formula, space group, case, theory, remark, result
W2C, P-31m, hydrogen trapped by the tungsten vacancy, PBEsol on rescaled r2SCAN geometries, not checked against measurements, log10 of the vacancy concentration per host atom required to trap 50% of the H at 100 °C -7.4; log10 of the vacancy concentration per host atom required to trap 50% of the H at 400 °C -4.0; log10 of the vacancy concentration per host atom required to trap 50% of the H at 800 °C -2.4
CHCCC* → CHC* + C2* on Mo(110), -, -, optB88-vdW//rev-vdW-DF2, the same calculation in rev-vdW-DF2 missed its lab check, energy barrier for the surface reaction from the adsorbed initial state 0.56 eV
gaseous SiHMeCl, -, name: chlorohydrido(methyl)silicon, binary-encounter-Bethe (BEB) theory on Hartree-Fock orbitals with an ωB97M-V threshold, not checked against measurements, σ_max (total electron-impact ionization) 9.71 Å²; electron energy at the ionization cross section maximum 66 eV
pristine Ru(0001), -, "AlCl3 adsorbed on a full inhibitor layer of butanethiol (bound by BuSH → C4H9S* + ½ H2; 5.7 per nm²), less one molecule per cell,, 1.57 nm² supercell", rev-vdW-DF2//r2SCAN+rVV10, not checked against measurements, "energy of molecular adsorption, with negative values meaning bound -2.02 eV"
underdense amorphous InGaZnO4 of density 5.53 g/cm³, -, "O atom (bonded to 2 In and 1 Zn; to 3 In and 1 Zn without the defect; 2.66 Å from the defect) at an O vacancy holding one H (charge +1; as H on metal; the missing O was bonded to 4 In; nearest metals In at 2.2 Å, In at 2.3 Å, In at 2.5 Å, In at 2.5 Å and Ga at 3.5 Å)", HSE06 on r2SCAN geometries, such values missed their lab check; a learned potential made the glass, electric quadrupole coupling constant C_Q of the O-17 nucleus 4.84 MHz
gaseous CaBr, -, name: calcium monobromide, ωB97M-V//ωB97X-D3(BJ), -, Ca 4s AO contribution to the excess-electron MO (optimized anion) 86 %; proportion of the added electron's orbital lying outside the occupied shells of the free atoms at the optimized anion geometry 10 %; RMS radius of the excess-electron orbital in the relaxed anion 2.8 Å
polar orthorhombic (Pca21) ZrO2 with Ti on 6.25% of the cation sites, -, "(111) film at +1% biaxial strain, one quasi-random Zr30Ti2O64 cell", r2SCAN+rVV10, -, effective coordination number of titanium 5.4; mean bond length at Ti sites 1.986 Å; effective coordination number of zirconium 6.6; mean bond length at Zr sites 2.146 Å; effective coordination number of oxygen 3.3; mean bond length at O sites 2.133 Å
SiC* → C* + Si* on Ir(111), -, -, rev-vdW-DF2, -, "d_TS(C-Si), breaking bond 2.35 Å; TS imaginary mode frequency with a frozen slab (absolute value) 147 cm⁻¹; transition-state net Bader charge of the adsorbate 0.35 e; zero-point vibrational energy correction to the forward reaction barrier -0.01 eV"
the reaction CO2* → CO* + O* on Rh(111) precovered with 6.0 CO per nm², -, 1.01 nm² cell, RPBE//rev-vdW-DF2, "the reactant is unbound in this method, so this means little", energy barrier for the surface reaction from the adsorbed initial state 1.31 eV
"GaN(10-10), with one NH2 on each top Ga and one H on each top N", -, "etch step *Ga + *NH2 + HF(g) → *Ga-F + NH3(g) (HF turning NH2 into NH3), 0.99 nm² cell", r2SCAN+rVV10, -, "E_HOMO − E_vac of the slab before reaction -5.09 eV; slab LUMO energy vs. vacuum before the reaction step -2.53 eV; slab HOMO energy vs. vacuum after reaction, with any gas-phase product removed -5.39 eV; position of the slab's lowest empty electronic level after the step and loss of any gaseous product (vacuum level set to zero) -2.83 eV"
outward diffusion of H at the Pt(111) surface, -, "the most weakly bound atom of an adsorbed layer of 14.8 H atoms/nm² (7 per cell), with the others left on the surface, from its most stable site up to 2.15 Å deep to that on the surface, no tunneling", BEEF-vdW + harmonic transition-state theory on rescaled rev-vdW-DF2 geometries and vibrations, not checked against measurements, lg(k/s⁻¹) at 200 °C 10.3; lg(k/s⁻¹) at 300 °C 10.8; lg(k/s⁻¹) at 400 °C 11.1
α-GeTe, R3m, Ge-site Fe, HSE06, -, distance between Fe and its nearest neighbor Te in the 0 charge state 2.78 Å; off-centre displacement of the Fe atom at charge 0 0.07 Å; distance between Fe and its nearest neighbor Te in the -1 charge state 2.72 Å; off-centre displacement of the Fe atom at charge -1 0.05 Å
O on B's site beside a vacancy of N in free-standing monolayer h-BN, -, -, rev-vdW-DF2, "the same atoms are lower as another defect; a lower bound, as the guest's own compounds aren't counted; not checked against measurements", "E_f (q = 0, B-rich, μ_O from O2 gas) 6.43 eV; E_f (q = 0, N-rich, μ_O from O2 gas) 6.43 eV"
amorphous WO3 with 4.1 × 10¹⁴ OH/cm² (model of W native oxide), -, "reaction Si(nPr)(OMe)3 → Si(nPr)(OMe)2* + OMe* (Si(nPr)(OMe)3 = trimethoxy(propyl)silane), 1.46 nm² supercell", rev-vdW-DF2//r2SCAN+rVV10, not checked against measurements; one patch of a glass that a learned potential made, E(adsorbed products) − E(separated reactants) -1.18 eV
"P-doped silica glass (PSG, atomic P/Si = 1/8, Si32P4O74 supercell)", -, "one Cl2 molecule, site of lowest insertion energy in one supercell, nearest atom of the unperturbed glass 2.67 Å from its center, tightest contact Cl–O 2.84 Å", PBE0-D3(BJ) on r2SCAN+rVV10 geometries, not checked against measurements; the glass is a bond-switching model, "E_sol (vs. free gas, < 0 if bound) 0.00 eV"
product complex of the gas-phase protolysis Ir(acac)(cod) + HCl → Ir(cod)Cl + Hacac, -, "singlet; Hacac: acetylacetone (enol), acac: acetylacetonate, cod: 1,5-cyclooctadiene", r2SCAN-D4//ωB97X-D3(BJ), not checked against measurements, ΔH(298 K) relative to separated reactants -47.0 kJ mol⁻¹